With r2SCAN, we obtain for LaAcFeN₃ (No. 11) a nearest-neighbour Fe–N distance of 1.86 angstrom, a nearest-neighbour La–N distance of 2.39 angstrom and a nearest-neighbour Ac–N distance of 2.58 angstrom. Calculations on K2NaCdI6 (P1) with r²SCAN+rVV10 yield a nearest-neighbour Cd–I distance of 2.78 angstrom, a nearest-neighbour Na–I distance of 3.28 angstrom and a nearest-neighbour K–I distance of 3.33 angstrom. With r²SCAN+rVV10, we obtain for CsNa₂CuBr₄ (No. 63) a nearest-neighbour Cu–Br distance of 2.42 angstrom, a nearest-neighbour Na–Br distance of 2.94 angstrom and a nearest-neighbour Cs–Br distance of 3.53 angstrom. Calculations on BiOTeSe₂ (No. 129) with r2SCAN yield a nearest-neighbour Bi–O distance of 2.37 angstrom and a nearest-neighbour Te–Se distance of 2.57 angstrom. With r2SCAN, we obtain for Sc₈MgHf₂ (No. 12) a nearest-neighbour Sc–Hf distance of 3.11 angstrom, a closest Sc–Sc contact distance of 3.18 angstrom and a nearest-neighbour Sc–Mg distance of 3.28 angstrom. With r²SCAN+U, we obtain for inverse spinel cobalt gallate (No. 74) a nearest-neighbour Ga–O distance of 1.86 angstrom and a nearest-neighbour Co–O distance of 2.06 angstrom. Calculations on Dy₂NiMnO₆ double perovskite with r²SCAN+U yield a nearest-neighbour Mn–O distance of 1.90 angstrom, a nearest-neighbour Ni–O distance of 2.02 angstrom and a nearest-neighbour Dy–O distance of 2.23 angstrom. With r²SCAN+rVV10, we obtain for ordered Rb₁.₅Na₀.₅CuP (No. 6) a nearest-neighbour Cu–P distance of 2.21 angstrom, a nearest-neighbour Na–P distance of 3.11 angstrom, a nearest-neighbour Rb–P distance of 3.30 angstrom, a nearest-neighbour Rb–Na distance of 3.37 angstrom and a closest Rb–Rb contact distance of 3.38 angstrom. With r2SCAN, we obtain for Na₄CrNp₃N₈ (No. 12) a nearest-neighbour Np–N distance of 2.03 angstrom, a nearest-neighbour Cr–N distance of 2.17 angstrom and a nearest-neighbour Na–N distance of 2.55 angstrom. With r2SCAN, we obtain for YMgO (No. 64) a nearest-neighbour Y–O distance of 2.24 angstrom and a closest Mg–Mg contact distance of 2.86 angstrom. Calculations on Ba₈Pt₃Si₄₃ (No. 155) with r2SCAN yield a closest Si–Si contact distance of 2.32 angstrom, a nearest-neighbour Pt–Si distance of 2.35 angstrom and a nearest-neighbour Ba–Si distance of 3.26 angstrom. With r²SCAN+rVV10, we obtain for Ba3PbBi6Se13 (P21/m) a nearest-neighbour Bi–Se distance of 2.71 angstrom, a nearest-neighbour Pb–Se distance of 3.00 angstrom and a nearest-neighbour Ba–Se distance of 3.27 angstrom. With r2SCAN, we obtain for ScZr₄Rh (No. 12) a nearest-neighbour Zr–Rh distance of 2.66 angstrom and a nearest-neighbour Sc–Rh distance of 3.00 angstrom. Calculations on WMnPt14 (P4/mmm) with r2SCAN yield a nearest-neighbour W–Pt distance of 2.73 angstrom, a closest Pt–Pt contact distance of 2.74 angstrom and a nearest-neighbour Mn–Pt distance of 2.75 angstrom. With r2SCAN, we obtain for Rh₄Pd (No. 71) a closest Rh–Rh contact distance of 2.66 angstrom and a closest Pd–Pd contact distance of 2.70 angstrom. With r2SCAN, we obtain for La₂ZnRuO₆ (No. 148) a nearest-neighbour Ru–O distance of 2.00 angstrom, a nearest-neighbour Zn–O distance of 2.07 angstrom and a nearest-neighbour La–O distance of 2.39 angstrom. With r2SCAN, we obtain for ScMg15 (P-6m2) a closest Mg–Mg contact distance of 3.14 angstrom and a nearest-neighbour Sc–Mg distance of 3.15 angstrom. With r2SCAN, we obtain for CuCoHfS₄ (No. 74) a nearest-neighbour Cu–S distance of 2.27 angstrom, a nearest-neighbour Co–S distance of 2.34 angstrom and a nearest-neighbour Hf–S distance of 2.51 angstrom. With r2SCAN, we obtain for Ba₂Pd₄SnSb₃ (No. 115) a nearest-neighbour Pd–Sb distance of 2.72 angstrom, a nearest-neighbour Pd–Sn distance of 2.74 angstrom and a nearest-neighbour Ba–Pd distance of 3.56 angstrom. With r2SCAN, we obtain for HfZr2InC (P4/mmm) a nearest-neighbour Hf–C distance of 2.24 angstrom, a nearest-neighbour Zr–C distance of 2.29 angstrom and a nearest-neighbour Zr–In distance of 3.20 angstrom. With r2SCAN, we obtain for LAO (No. 2) a nearest-neighbour Al–O distance of 1.74 angstrom and a nearest-neighbour La–O distance of 2.34 angstrom. With r²SCAN+rVV10, we obtain for K₂TlAgCl₅ (No. 123) a nearest-neighbour Ag–Cl distance of 2.42 angstrom, a nearest-neighbour Tl–Cl distance of 2.90 angstrom and a nearest-neighbour K–Cl distance of 3.23 angstrom. With r2SCAN, we obtain for CaFeIrSi₂ (No. 119) a nearest-neighbour Fe–Si distance of 2.37 angstrom, a nearest-neighbour Ir–Si distance of 2.37 angstrom and a nearest-neighbour Ca–Si distance of 3.10 angstrom. With r²SCAN+U+rVV10, we obtain for TlMnFe2Br8 (Cm) a nearest-neighbour Fe–Br distance of 2.32 angstrom, a nearest-neighbour Mn–Br distance of 2.59 angstrom and a nearest-neighbour Tl–Br distance of 3.19 angstrom. Calculations on LaCu₂PuO₂Te₂ (No. 99) with r2SCAN yield a nearest-neighbour Pu–O distance of 2.35 angstrom, a nearest-neighbour La–O distance of 2.41 angstrom and a nearest-neighbour Cu–Te distance of 2.64 angstrom. With r2SCAN, we obtain for Sr2Pd2Sn (Fdd2) a nearest-neighbour Pd–Sn distance of 2.69 angstrom and a nearest-neighbour Sr–Pd distance of 3.21 angstrom. Calculations on Zr₆PtIn (No. 200) with r2SCAN yield a closest Zr–Zr contact distance of 2.68 angstrom, a nearest-neighbour Zr–Pt distance of 3.07 angstrom and a nearest-neighbour Zr–In distance of 3.11 angstrom. Calculations on Sc₂Cr₂C₃ (No. 12) with r2SCAN yield a nearest-neighbour Cr–C distance of 1.87 angstrom and a nearest-neighbour Sc–C distance of 2.24 angstrom. With r²SCAN+rVV10, we obtain for MnIrTe₄ (No. 10) a nearest-neighbour Ir–Te distance of 2.65 angstrom and a nearest-neighbour Mn–Te distance of 2.71 angstrom. Calculations on La₃Au₃Ga (No. 12) with r2SCAN yield a nearest-neighbour Au–Ga distance of 2.58 angstrom, a closest Au–Au contact distance of 2.93 angstrom, a nearest-neighbour La–Au distance of 3.12 angstrom and a nearest-neighbour La–Ga distance of 3.17 angstrom. Calculations on Zr₂Nb₄Al₃C₃ (No. 15) with r2SCAN yield a nearest-neighbour Nb–C distance of 2.15 angstrom, a nearest-neighbour Zr–C distance of 2.34 angstrom and a closest Al–Al contact distance of 2.77 angstrom. With r²SCAN+rVV10, we obtain for ordered Cs₀.₆Li₀.₄Br₀.₆Cl₀.₄ (No. 139) a nearest-neighbour Li–Br distance of 2.50 angstrom, a nearest-neighbour Li–Cl distance of 2.59 angstrom and a nearest-neighbour Cs–Br distance of 3.51 angstrom.